Simulation summary

| Compound | Symmetry | Functional | Result |
|---|---|---|---|
| tetragonal V(CO₃)₂ | I-42d | r²SCAN+U shifted to the HSE06 gap | zero-frequency electronic refractive index 1.95; high-frequency relative permittivity 3.79; n at 589 nm 2.06; birefringence in the long-wavelength limit 0.166; optical birefringence at 589 nm 0.200; direct absorption edge (α = 1 μm⁻¹) 2.55 eV |
| Ca2MgRhO6 | P21/c | r²SCAN shifted to the HSE06 gap | theoretical absorption edge offset above Eg 0.22 eV; direct absorption edge (α = 10 μm⁻¹) 1.87 eV; linear absorption coefficient (direct transitions, 589 nm) 60 per μm; η_max of an ideal 0.5 μm thick solar cell (direct transitions only) 27.2 % |